Si-C bond breaking in the Si(CH$_2$SiH$_3$)$_2$F-CH$_2$SiH$_3$ model cluster for SiC or SiCO (etchant: HF, solvent: water), 3 extra explicit H2O, [etchant] = 1 M, associative pathway; LC-ωPBE-D3(BJ)/SMD//B3LYP-D4 (remark: this method missed its lab check; in ωB97M-V/SMD it lies below a neighboring minimum, so is no barrier from that side); Gibbs energy of the first transition state relative to the separated reactants (Si-F forms and 2 H transfers, 25 °C) 62.7 kJ/mol
the aqueous oxidation of the Si-Si bond of SiH2(OH)-SiH3 (a cluster model of silicon) by peracetic acid, 3 further explicit waters, etchant at 1 mol/L, multistep oxidation; LC-ωPBE-D3(BJ)/SMD//B3LYP-D4 (remark: this method missed its lab check; in ωB97M-V/SMD it lies below a neighboring minimum, so is no barrier from that side); Gibbs energy of the first transition state relative to the separated reactants (Si-O forms and 2 H transfers, 25 °C) 64.6 kJ/mol
the aqueous oxidation of the Si-Si bond of Si(SiH3)3-SiH3 (a cluster model of silicon) by H2O2, 3 further explicit waters, etchant at 1 mol/L, multistep oxidation; PBE0-D3(BJ)/SMD//B3LYP-D4 (remark: this method missed its lab check; in ωB97M-V/SMD it lies below a neighboring minimum, so is no barrier from that side); Gibbs energy of the first transition state relative to the separated reactants (Si-O forms and 2 H transfers, 25 °C) 96.4 kJ/mol
aqueous silicon–hydrogen bond oxidation in the SiH(SiH$_3$)$_2$–H cluster model of Si with H$_2$O$_2$ as the oxidizer, multistep oxidation in 1 M etchant with 3 extra explicit solvent waters; DLPNO-CCSD(T)/CBS//B3LYP-D4 plus ωB97M-V/SMD solvation (remark: this method missed its lab check; in ωB97M-V/SMD it lies below a neighboring minimum, so is no barrier from that side); Gibbs energy of the first transition state relative to the separated reactants (Si-O forms and 2 H transfers, 25 °C) 124.7 kJ/mol
aqueous cleavage of the Si-H bond of Si(OSiH3)3-H (a cluster model of silicon's native oxide) by F⁻, 3 extra explicit H2O, [etchant] = 1 M, associative pathway; LC-ωPBE-D3(BJ)/SMD//B3LYP-D4 (remark: this method missed its lab check; in ωB97M-V/SMD it lies below a neighboring minimum, so is no barrier from that side); Gibbs energy of the first transition state relative to the separated reactants (Si-F forms, 25 °C) 48.5 kJ/mol
F⁻-induced Si–C bond scission in SiF$_3$–CH$_3$ (low-k SiCOH cluster model) in aqueous solution, 2 extra explicit H2O, [etchant] = 1 M, associative pathway; ωB97M-V/SMD//B3LYP-D4 (remark: this method missed its lab check; no saddle was found, so a constrained structure stands in for it; in ωB97M-V/SMD it lies below a neighboring minimum, so is no barrier from that side); Gibbs energy of the first transition state relative to the separated reactants (Si-F forms, 25 °C) 30.6 kJ/mol
the aqueous cleavage of the Si-C bond of Si(OH)F2-CH3 (a cluster model of a low-k organosilicate) by acid hydrolysis with H3O⁺, 3 further explicit waters, etchant at 1 mol/L, associative path; r2SCAN-D4/SMD//B3LYP-D4 (remark: this method missed its lab check; in ωB97M-V/SMD it lies below a neighboring minimum, so is no barrier from that side; probably too high, as the hydronium must stay beside the bond); Gibbs energy of the first transition state relative to the separated reactants (Si-O forms and H transfer, 25 °C) 61.4 kJ/mol